Computed values

- unsupported 6-cation-layer (001) slab cleaved from ferroelectric o-Hf0.5Zr0.5O2 (Pca21), polar axis c, Hf and Zr in alternate planes, 1×2 cell, with 2 × (OH⁻ added on the positive face and H⁺ added on the negative face), doped with 2 Sc for Hf and 1 O vacancy per 53 Å² cell, dopants in the outermost cation layer at the polarization's positive face: r²SCAN on r²SCAN+rVV10 geometries (remark: not checked against measurements; includes a lasting rearrangement of the host) E_sol, Sc from bixbyite Sc2O3, monoclinic HfO2 given off 0.033 eV per Sc
- unsupported 6-cation-layer (100) slab cleaved from ferroelectric o-ZrO2 (Pca21), polar axis c, 1×2 cell, bare, doped with 2 Sc for Zr and 1 O vacancy per 51 Å² cell, dopants in the outermost cation layer: one-shot HSE06 on r²SCAN+rVV10 orbitals and geometries (remark: not checked against measurements; the doped film is only metastable) E_sol, Sc from bixbyite Sc2O3, monoclinic ZrO2 given off 0.054 eV per Sc
- freestanding anatase (I41/amd) TiO2 (101) slab with 6 cation layers, 2×1 cell, bare, doped with 2 Sc for Ti and 1 O vacancy per 39 Å² cell, dopants in the second cation layer: PBEsol on r²SCAN+rVV10 geometries (remark: not checked against measurements) solution energy (taking up bixbyite Sc2O3 and giving off rutile TiO2) 0.921 eV per Sc, ΔE_vac(doped) − ΔE_vac(undoped) with ΔE_vac taken as dopant-side face minus far face -0.46 eV
- free-standing α-Al2O3 in the corundum structure (R-3c, (0001) slab, thickness = 7 cation layers), indexed on a 4.8 × 4.8 × 13.0 Å cell, 2×2 cell, bare, doped with 1 Sc for Al per 78 Å² cell, dopants in the middle layers: LDA on r²SCAN+rVV10 geometries (remark: not checked against measurements) solution energy (taking up bixbyite Sc2O3 and giving off corundum) 0.872 eV per Sc, abs. change in face-to-face E_vac offset (doped vs. undoped) 0.15 eV